Calculated properties

1. Pt3PdZn2Si4 (C2): r2SCAN+SOC electronic density of states near the Fermi level (within about 0.4 eV) 0.266 states/eV per atom, mixing enthalpy with respect to C2/m ZnPt2Si2 and C2/m ZnPd2Si2 -4.204 meV per atom
2. PMCA SnZnCu2Se4: DFT (PBEsol) electronic density of states near the Fermi level (within about 0.4 eV) 0.198 states/eV per atom, ω_max(Γ) of the simulation cell 220.5 cm-1
3. AgGeSeS2 (C2/m): optB88-vdW electronic density of states near the Fermi level (within about 0.4 eV) 0.430 states/eV per atom
4. Nb4Si3GeTe4 (I-42m): DFT-LDA electronic density of states near the Fermi level (within about 0.4 eV) 0.489 states/eV per atom